Q: What does LAK on r2SCAN geometries give for an O atom (bonded to 3 Ga; 3.63 Å from the defect) at interstitial H (charge +1; as a hydroxyl; nearest metals Ga at 2.5 Å, Ga at 2.5 Å, Ga at 2.8 Å, Ga at 2.9 Å and Ga at 3.2 Å) in Ga2O3 in the amorphous state (remark: such values missed their lab check; a learned potential made the glass; includes a lasting rearrangement of the glass)?
A: The ¹⁷O quadrupole coupling C_Q (eQV_zz/h) is 4.34 MHz.

Task: estimate the harmonic transition-state theory on optB88-vdW//rev-vdW-DF2 result for dissociation of ZrF* into Zr* and F* on the Al-terminated ZrAl3(110) surface of the D0₂₃ phase (remark: the same calculation in rev-vdW-DF2 missed its lab check on barriers).
Answer: log10 kf(200 °C) in s⁻¹ -2.5, log10 kf(300 °C) in s⁻¹ 0.0, log10 kf(400 °C) in s⁻¹ 1.8 and base-10 logarithm of the per-site reverse rate constant in s⁻¹ at 300 °C and unit coverages 7.0

Task: estimate the r2SCAN on r2SCAN+rVV10 geometries result for intact adsorbed AlCl3 on bare Si0.5Ge0.5(100), with buckled dimers (p(2×2)) (coverage 0.82 per nm²) (remark: one random arrangement of the alloy).
Answer: ΔVL on adsorption with respect to the adsorbate-free substrate 0.54 eV

Task: estimate the r2SCAN+rVV10//rev-vdW-DF2 result for Mo(CH2CHCHCH2)3(ads) → Mo(CH2CHCHCH2)2(CH2CHCCH2)(ads) + H(ads) on Mo(110) at a CH2CHCHCH2 precoverage of 1.7 nm⁻² (1.75 nm² cell) (remark: the same calculation in rev-vdW-DF2 missed its lab check on clean surfaces' barriers; any barrier to entering the layer is left out).
Answer: ETS relative to the gas-phase reactant -3.69 eV

Task: estimate the r2SCAN+rVV10 result for the etch step PF3(g) → F (on 1 Si) + PF2 (on 1 C) (PF3 breaking its P-F bond) on bare 4H polytype SiC(11-20) (1.07 nm² cell).
Answer: zero-point correction to the adsorption energy before reaction 0.05 eV and zero-point correction to ΔEr, infinitely separated reactants to product 0.03 eV

Task: estimate the HSE06 result for the La_{Hf}–H_{i} complex in hafnon (HfSiO4) (charge -1, spin 1/2, about C1 symmetry, nucleus: O with 1 Si at 1.61 Å, 1 Hf at 2.11 Å and 1 La at 2.34 Å, 2.0 Å from the atom with the most spin) (remark: this charge is never the stable one).
Answer: l = 1 component of the spin population in the atom's PAW sphere 0.056 electrons

Q: What does HSE06-D3(BJ)//r2SCAN+rVV10 give for the etch step (*Ge)3GeH + NF2(g) → (*Ge)3Ge• + NHF2(g) (NF2• taking H) on H-covered Ge(111) with one adatom bound to each topmost Ge (1.25 nm² cell) (remark: not checked against measurements)?
A: The ΔE_ads prior to reaction (< 0 when bound) is -0.09 eV, the reaction energy ΔEr (free reactants → free products) is -0.15 eV, the reaction energy from separated reactants to adsorbed products is -0.35 eV and the desorption energy of the gas-phase product is 0.20 eV.

Task: estimate the DD-PBE0 on HSE06 geometries result for the Ta_{Al} defect in alpha-Al2O3 (charge 0, spin 1, about C3 symmetry, nucleus: Al with 6 O at 1.84 to 1.98 Å, 3.57 Å from the atom with the most spin, mean of 3 alike) (remark: the isotropic part lacks core polarization).
Answer: a_iso(²⁷Al) 9.66 MHz and ²⁷Al anisotropic hyperfine constant b (A∥ = a + 2b) 0.73 MHz

Q: What does RPBE//rev-vdW-DF2 give for CH2CH2OH adsorbed on CH2CHCH2-precovered Ir(111) with 2.9 CH2CHCH2 per nm² (1.03 nm² cell) (remark: the same calculation in rev-vdW-DF2 missed its lab check on clean surfaces)?
A: The ΔEf (vs. CH4(g), H2O(g), H2(g)) is 3.40 eV and the ΔΔE_ads vs. clean surface (positive = weaker binding) is 0.99 eV.

Q: What does HSE06-D3(BJ) on r2SCAN+rVV10 geometries give for monolayer SnSSe on monolayer ZrS2, Se-Sn-S from the bottom, in the stacking halfway between AbC AbC and AbC BcA (sites lettered from the bottom, anions in capitals, strained to a common lattice) (remark: not checked against measurements)?
A: The potential step (top vacuum minus bottom vacuum) is -308.7 mV.

Q: What does transition-state theory on r2SCAN+rVV10 give for the reaction Si-N + HCl → Si-Cl + H-N of one molecule with one Si-N bond in amorphous hydrogenated silicon-rich nitride (SiN:H) with 13 atomic percent hydrogen (simulation cell Si52N56H16) (at one 1.75 Å bond picked as typical, with the attacked Si bonded to 1 H and 3 N, and the leaving N to 3 Si at angles of 108° and 133° to the bond) (remark: not checked against measurements; the glass is a bond-switching model; the highest of 2 saddles; no tunnelling or back reaction)?
A: The log10 of the pre-exponential factor in s⁻¹ at 900 °C, including the zero-point contribution is 13.1.

Task: estimate the PBEsol (partly with r2SCAN force constants) + T-matrix and Boltzmann transport result for the Ni_{i} defect in wurtzite AlN (charge +1, 1 unpaired electron, no free-carrier scattering, averaged over directions) (remark: the same calculation in r2SCAN missed its lab check on dopants that give free carriers; the defect's scattering is probably a little low; leaves out scattering by the defect's spin or reorientation; sensitive to a small gap between the defect's levels).
Answer: lattice contribution to the thermal conductivity at 300 K with 1 × 10¹⁷ defects per cm³ 311 W/mK, lattice thermal conductivity (LTC) with 1 × 10^18 defects/cm^3 at T = 300 K 297 W/mK, lattice heat conductivity for 1 × 10¹⁹ defects per cubic centimeter at 300 K 233 W/mK, κph (T = 300 K, N_def = 1 × 10²⁰ cm⁻³) 104 W/mK and κ_lat(300 K) at a defect concentration of 1×10²¹ cm⁻³ 28.2 W/mK

Task: estimate the r2SCAN result for Cr_{i} diffusion in ZrN (Fm-3m) (remark: not checked against measurements).
Answer: 3D migration barrier 0.61 eV and transition-state solution energy of Cr, highest saddle, vs. elemental bulk Cr 8.39 eV

Q: What does r2SCAN on r2SCAN+rVV10 geometries give for a surface O atom (bonded to H and Zr, and to C of the adsorbate; 0.8 Å above the adsorbate-free surface's top heavy atom) beside intact adsorbed butanal on hydroxyl-covered monoclinic ZrO2(-111) with a bridging OH density of 4.5 × 10¹⁴ cm⁻² (coverage 0.75 per nm²) (remark: a bond of the surface opens)?
A: The O Bader charge (ground state) is -1.23 e and the q_Bader(O) with the core hole (hole charge included) is -0.95 e.

Task: estimate the PBEsol + harmonic transition-state theory on rescaled r2SCAN geometries and vibrations result for I migration by the interstitial mechanism in RuSi (Pm-3m) (at rest I takes a site of Si and pushes that atom out) (remark: not checked against measurements; the small cell strains the interstitial, raising its energy; the small cell strains the saddle, raising its energy; one saddle of the network is mostly a move of host atoms, with an assumed prefactor; most of the impurity would be trapped at vacancies, so a measured diffusivity would be lower).
Answer: log10 diffusivity (m²/s, T = 100 °C) -33.1, log10 diffusivity (m²/s, T = 400 °C) -21.8, log10 diffusivity (m²/s, T = 800 °C) -16.5, activation energy for diffusion from the Arrhenius slope at 400 °C 1.88 eV and log10 of the diffusion pre-exponential factor D0 (m²/s) at 400 °C -7.7

Q: What does ωB97M-V//r2SCAN+rVV10 give for the reaction O-H* + SnCl4 → O-SnCl3* + HCl (first ligand exchange) on bixbyite In2O3(111) with a bridging hydroxyl coverage of 3.4 OH/nm² (1.78 nm² cell) (remark: not checked against measurements)?
A: The adsorption energy of the reactant before it reacts (negative values mean binding) is -1.92 eV, the net reaction energy including product desorption, from separated reactants to separated products is -0.41 eV, the best-site reaction energy including product desorption, from separated reactants to separated products (best of the sites found) is -0.62 eV, the reaction energy from separated reactants to adsorbed products, before desorption is -0.79 eV and the desorption energy of the gaseous product is 0.38 eV.

Q: What does r2SCAN on r2SCAN+rVV10 geometries give for the reaction Si-O + H2 → Si-H + H-O of one molecule with one Si-O bond in densified amorphous SiO2 (at one 1.65 Å bond picked for a low transition state, with the attacked Si bonded to 4 O, and the leaving O to 2 Si at an angle of 124° to the bond) (remark: not checked against measurements; the glass is a bond-switching model)?
A: The ΔE(free molecule + empty glass → pre-reaction complex) is 0.45 eV.

Q: What does rev-vdW-DF2 give for the band of the in-plane vibration of H bonded to three Ru (2 modes per cell) at the reacting site after the step RuCp2 → C10H9Ru* + H* (RuCp2 dissociates at a C-H bond of a ring) on clean Ru(0001) (1.0 nm² cell) (remark: such values missed their lab check in r2SCAN+rVV10; the product may have lower forms)?
A: The harmonic vibrational frequency (intensity-weighted average) is 779 cm^-1.

Task: estimate the r2SCAN with a full core hole result for an O atom (neighbours Ga at 1.90 Å (which has 4 O), Zn at 1.99 Å (4 O), Zn at 2.07 Å (4 O), Zn at 2.10 Å (4 O); 2.2 Å from the defect) at an O vacancy (charge +2; the missing O was bonded to 2 Ga and 1 Zn; nearest metals Ga at 2.0 Å, Zn at 2.5 Å, Zn at 3.1 Å, Ga at 3.2 Å and Zn at 3.4 Å) in amorphous In-Ga-Zn oxide (In:Ga:Zn = 1:3:6) (1 eV broadening, energy scale calibrated to ZnO's measured peak) (remark: not checked against measurements; a learned potential made the glass; includes a lasting rearrangement of the glass).
Answer: O K-edge σ_abs at peak 1 of 3 1.22 Mb, σ_peak (O K-edge, 2nd of 3 peaks) 1.12 Mb and absolute height of the 3rd of 3 oxygen K-edge absorption peaks 0.55 Mb

Task: estimate the rev-vdW-DF2 result for a single Co adatom on Si(100)-(2×1):Cl (1 Cl per Si dimer atom) (including any reaction with the surface) (remark: the same calculation in r2SCAN+rVV10 missed its lab check; an atom lies within the surface; it reacts with the surface, and a lower structure may well be missing).
Answer: single-atom adsorption strength relative to the gas-phase atom (higher = more strongly bound) 4.04 eV

Task: estimate the ωB97X-D3(BJ) result for gaseous P(OH)(OiPr)2 (name: hydroxydiisopropoxyphosphine).
Answer: charge on the P atom from Hirshfeld population analysis (HPA) 0.28 e, total Hirshfeld charge on the hydroxido ligand -0.09 e, least positive Hirshfeld charge on one isopropoxo ligand -0.10 e and most positive Hirshfeld charge on one isopropoxo ligand -0.09 e

Q: What does DD-r2SCAN give for La on Ca's site next to interstitial F in CaF2 (Fm-3m) (in its lowest form at each charge) (remark: the supercell may bias an open shell's anisotropy; not checked against measurements)?
A: The minimum principal component of the elastic dipole tensor, charge state +1, Fermi level at the valence band maximum (positive for expansion) is 7.1 eV, the median eigenvalue of Pij for q = +1 and EF = Ev (positive = lattice expansion) is 10.5 eV and the highest elastic dipole principal value for the defect with charge +1, Fermi level at the top of the valence band (expansion positive) is 11.2 eV.

Task: estimate the r2SCAN-D4//ωB97X-D3(BJ) result for dissociative electron attachment to gas-phase SbCl2(NiPr2) forming NiPr2⁻ and SbCl2 (remark: not checked against measurements).
Answer: thermochemical onset at 0 K 1.51 eV

Q: What does rev-vdW-DF2 give for the dissociation of adsorbed AlH(CH3)2 into adsorbed Al(CH3)2 and H on CH3-precovered Al/Ni-terminated NiAl(110) (5.3 CH3/nm²) (0.94 nm² cell) (remark: this method missed its lab check on clean surfaces' barriers)?
A: The Ea from the adsorbed reactant is 0.25 eV, the ETS − E(separately adsorbed products) is 0.28 eV, the ETS relative to the gas-phase reactant is -1.70 eV and the ΔΔE_TS (covered − clean, each vs. gas phase) is 0.02 eV.

Task: estimate the r2SCAN+rVV10 with HSE06 band edges result for the Rh_{Cd} defect in wurtzite CdSe.
Answer: ZPL (e⁻ capture at q = +1) 1.14 eV, Franck–Condon shift for electron capture at charge +1 0.26 eV, ⟨ħω⟩ (e⁻ capture, initial q = +1) 21 meV, lower bound on the Huang–Rhys factor S for electron capture in charge state +1 12.5, classical energy barrier to non-radiative electron capture by the defect in charge state +1 0.75 eV and PL FWHM (300 K, electron capture, initial charge +1) 0.28 eV

Task: estimate the r2SCAN+rVV10 result for the band of the antisymmetric Hf-Cl stretch of Cl bonded to Hf (2 modes per cell) at the reacting site after the step O-H* + HfCl4 → O-HfCl3* + HCl on β-Si3N4(0001) with 6.0 OH and 6.0 NH per nm² (1.5 nm² cell) (remark: the product may have lower forms).
Answer: mean length of the bonds involved in the stretch 2.313 Å and longitudinal interatomic force constant (Cartesian IFC) of the bond 15.9 eV/Å²

Q: What does LAK on r2SCAN geometries give for an O atom (bonded to 4 In; 3.10 Å from the defect) at interstitial H (charge -1; as a hydroxyl; nearest metals In at 2.4 Å, In at 2.6 Å, Zn at 2.7 Å, Zn at 2.7 Å and In at 2.8 Å) in amorphous indium-zinc oxide (2:1 In:Zn) (remark: such values missed their lab check; a learned potential made the glass; it may ionize in a larger cell; metals trap two of the electrons, and in HSE06 such forms are almost never as stable as charge +1; the sign means little, as η is near 1)?
A: The ¹⁷O quadrupole coupling C_Q (eQV_zz/h) is -2.15 MHz.

Q: What does ωB97M-V/SMD//B3LYP-D4 give for the silicon nitride wet-etch step in which water, aided by H3PO4, cleaves the Si–N bond of Si(NH2)2-NH in the ring cluster model Si(NH2)2NH(SiH2NH) in aqueous solution (3 further explicit waters, etchant at 1 mol/L, associative path) (remark: this method missed its lab check; the change with temperature is unreliable; ωB97M-V's Si-N barriers are far below those from measured etch rates)?
A: The activation free energy at 80 °C (largest rise from the reactants or any earlier minimum) is 19.2 kJ/mol, the log₁₀(k_TST/s⁻¹) per bond (80 °C, [etchant] = 1 M) is 10.0, the activation free energy at 160 °C (largest rise from the reactants or any earlier minimum) is 35.8 kJ/mol and the log₁₀(k_TST/s⁻¹) per bond (160 °C, [etchant] = 1 M) is 8.6.

Task: estimate the r2SCAN with HSE06 band edges result for the Ca_{Ti} defect in rhombohedral BaTiO3 (with the pure elements as reservoirs) (remark: not checked against measurements).
Answer: formation energy (EF = Eg/2) 3.47 eV and energetically most favorable charge state, Fermi level halfway between VBM and CBM -2 e

Task: estimate the r2SCAN result for a Ga atom (bonded to 4 O; 3.61 Å from the defect) at an O vacancy holding one H (charge +1; as H on metal; the missing O was bonded to 2 Ga and 1 Zn; nearest metals Ga at 1.8 Å, Ga at 2.7 Å, Zn at 3.0 Å, Zn at 3.5 Å and Ga at 3.6 Å) in amorphous gallium-zinc oxide (1:1 Ga:Zn) (remark: not checked against measurements; a learned potential made the glass; without the cell's charged background, about 0.2 eV higher per unit of positive charge; with the core hole its sign may differ).
Answer: initial-state Ga 1s core-level shift (CLS) from the mean Ga binding energy in the defect-free film -0.13 eV and initial-state Ga 1s core-level shift (CLS) from the same atom's binding energy in the pristine structure 0.13 eV

Task: estimate the HSE06 result for In on Ga's site next to a vacancy of Ga in wurtzite GaN (P63mc) (charge -1, spin 1, about Cs symmetry, nucleus: Ga with 4 N at 1.87 to 1.97 Å, 3.86 Å from the atom with the most spin) (remark: the isotropic part lacks core polarization).
Answer: A_iso(⁶⁹Ga) -4.48 MHz and ⁶⁹Ga anisotropic hyperfine parameter b (A∥ = a + 2b) 0.19 MHz

Task: estimate the binary-encounter-Bethe (BEB) theory on G0W0 levels//ωB97X-D3(BJ) result for gaseous HfCp2(OMe)2 (name: bis(cyclopentadienyl)dimethoxohafnium) (remark: not checked against measurements).
Answer: total electron-impact ionization cross section Q_ion(10 eV) 0.888 Å², total electron-impact ionization cross section Q_ion(12 eV) 2.92 Å², total electron-impact ionization cross section Q_ion(15 eV) 6.87 Å², total electron-impact ionization cross section Q_ion(20 eV) 15.1 Å², total electron-impact ionization cross section Q_ion(30 eV) 27.1 Å² and total electron-impact ionization cross section Q_ion(50 eV) 36.8 Å²